Simulation summary

monoclinic bismuth oxyselenide (0 0 1) surface in C2/c, slab thickness = 5.7 Å by r2SCAN => calculated band gap 2.23 eV
tistarite (titanium(III) oxide) by HSE06 (remark: doubtful) => calculated band gap 0.43 eV [expt.: band gap = 0.2 eV (corundum, 298 K)]
tetragonal AlPd2Pt in I4/mcm by LDA => calculated band gap 0.00 eV
trigonal As2Cs3Na2Rb (11-20) surface in P3m1, slab thickness = 5.4 Å by HSE06 => calculated band gap 0.45 eV
rhombohedral ordered Ga0.4Al0.6 (10-11) surface in R-3m, slab thickness = 5.0 Å by HSE06 => calculated band gap 0.00 eV
monoclinic MgTe3Zn2 in Cc by HSE06 => calculated band gap 2.47 eV
tetragonal AlRh2Ti in I4/mmm by HISS => calculated band gap 0.00 eV
V2Pt in I4/mmm, (001) surface, 11.8 Å film by HSE06 => calculated band gap 0.00 eV
cubic lithium sulfide by PBEsol => calculated band gap 3.20 eV
orthorhombic ordered Cd0.75Hg0.25Se in Amm2 by r2SCAN => calculated band gap 0.49 eV
tetragonal MoNb3W4 in P4mm by HSEsol => calculated band gap 0.00 eV
NbP3Ta2, (10-10)-cut slab, thickness ≈ 10 Å, indexed as {11-20} in the underlying hexagonal cell, Ti substituted for the outermost Ta by HSE06 => calculated band gap 0.00 eV
Ba2Au in I4/mcm, (100) surface, 11.8 Å film by HSE06 => calculated band gap 0.00 eV
tetragonal Ag4CuLa5 (1 0 1) surface in P4/mmm, slab thickness = 3.6 Å by HSE06 => calculated band gap 0.00 eV
orthorhombic Hg3SeTe4Zn2 (0 1 0) surface in Imm2, slab thickness = 8.9 Å by HSE06 => calculated band gap 1.44 eV
AgBr2Cs, (100)-cut slab, roughly 10 Å in thickness, outermost Ag sites occupied by Cu by HSE06 => calculated band gap 3.41 eV